First-principles data

orthorhombic C2Cl4N3P [Cmcm, #63] (P = 1 GPa) was studied in r2SCAN+D4 (remark: doubtful), where its electron band mass equals 3.51 m₀.
rhombohedral Mg3Sc2O6 [R3m, #160] was studied in HSEsol, where its electron band mass equals 0.75 m₀.
monoclinic MgGeO3 [P21/m, #11] (P = 4 GPa) was studied in OFR2, where its electron band mass equals 0.37 m₀.
Within TASK, Y2ScAlN4 [Pmm2] is found to have an electron band mass of 0.32 m₀.
Within HSE, triclinic CaTi2O5 [P-1, #2] (remark: doubtful) is found to have an electron band mass of 1.22 m₀.
Within LDA, monoclinic BiSeI [P21/m, #11] is found to have an electron band mass of 0.21 m₀.
triclinic C10H5ClO3 [P-1, #2] was studied in HSE06+D3(BJ), where its electron band mass equals 6.55 m₀.
triclinic C4H9NO2Se [P-1, #2] was studied in rVV10 (remark: doubtful: the cell isn't fully relaxed), where its electron band mass equals 2.17 m₀.